Computed values

When V_O with NH added, near the amorphous La$_{2}$O$_{3}$/amorphous SiO$_{2}$ interface (z = 0.5 Å into amorphous La$_{2}$O$_{3}$, with z = 0 at interface 1) is calculated with TASK (remark: one site in one model; a metastable level in HSE06; the passivant doesn't stay bonded at the defect; includes a wider rearrangement of the stack; its depth differs with its charge; the same calculation in HSE06 missed its lab check), the (-1/-2) charge transition level above the VBM of amorphous La$_{2}$O$_{3}$ is 2.53 eV. We ran hybrid DFT (HSE06) on oxygen vacancy near the a-La$_{2}$O$_{3}$/a-HfO$_{2}$ interface (distance to interface 1 = 3.2 Å, in a-HfO$_{2}$, Hf coordination number 4) (remark: one site in one model; a metastable level; this method missed its lab check) and found that its (+1/0) charge transition level above the VBM of amorphous La$_{2}$O$_{3}$ is 3.35 eV, its separation between the amorphous La$_{2}$O$_{3}$ conduction-band edge and the +1/0 trap level, E$_{C}$ − E$_{t}$ is 1.37 eV, its (+1/0) charge transition level above the VBM of amorphous HfO$_{2}$ is 4.03 eV and its separation between the amorphous HfO$_{2}$ conduction-band edge and the +1/0 trap level, E$_{C}$ − E$_{t}$ is 1.53 eV.